DFT results

tetragonal Sn₂CdS₃ (tin cadmium sulfide) (I4/mmm); HSE; electronic density of states near the Fermi level (within about 0.4 eV) 0.033 states/eV per atom